First-principles data

According to DFT-HSE06, AcFeTh2N5 in I4/mcm has a calculated VBM–CBM gap of 0.8 eV.
According to r2SCAN+rVV10, CuGaTe2 (copper gallium telluride) in R3m has an interband imaginary permittivity ε″ at 0.5 eV of 6.5, an interband imaginary permittivity ε″ at 0.75 eV of 4.0, an interband imaginary permittivity ε″ at 1 eV of 5.0, an interband imaginary permittivity ε″ at 1.25 eV of 6.9, an interband imaginary permittivity ε″ at 1.5 eV of 7.4 and an interband imaginary permittivity ε″ at 2 eV of 4.4.